Computed values

W2S3Se (space group Cm), at 3 GPa; PBE+D3(BJ); volume 17 Å³ per atom
Ag₅Sr (space group P6/mmm); DFT (PBEsol); bulk resistivity × MFP, c direction 8.014 10⁻¹⁶ Ω m²
TeMoO₆ (space group P4/mmm); PET-OMAD-S (machine-learned potential) (remark: without LO-TO splitting); top zone-centre optical mode 832 cm-1
Li3As (space group Fm-3m); r2SCAN0; theoretical minimum direct band gap 4.320 eV
Ni₄Co₃Ge₄ (space group P3m1); r2SCAN meta-GGA (remark: doubtful: it includes the strain energy of another functional's geometry); enthalpy of formation -0.1 eV per atom
2H-tungsten(IV) telluride; r2SCAN+rVV10; volume 26 Å³ per atom
HfTiO₄ (hafnium titanate) (space group I4₁md), (001)-plane biaxial strain: +2.25%, cell clamped out of plane; DFT (PBE) (remark: doubtful: the result may have an error that comes from the set-up or the analysis); m_e* 2.47 m_0
MoSeTe (space group P6̄m2), -1.5% equibiaxial strain in (0001); DFT-LDA (remark: without LO-TO splitting); top zone-centre optical mode 347 cm-1